First-principles data

a mean-field microkinetic model on rev-vdW-DF2 (worse than guessing on published processes) run on thermal ALD of NiAl on Al/Ni-terminated NiAl(110) from NiCp(NO), then Al(CH3)2Cl, then H2, doses: 10 Pa for 2 s then 100 Pa for 10 s then 100 Pa for 10 s, with 5 s purges (remark: this model missed its lab check; the model has no sink for the precursor's carbon, so any that stays limits growth; saturation is unsure, as dense layers rebuild the surface; no growth of NiAl, with solid AlN favoured; that may be false, as this functional puts deposition too far uphill) finished: net Al deposition per ALD cycle at 100 °C = 0.00 atoms/nm², net Ni deposition per ALD cycle at 100 °C = 0.00 atoms/nm²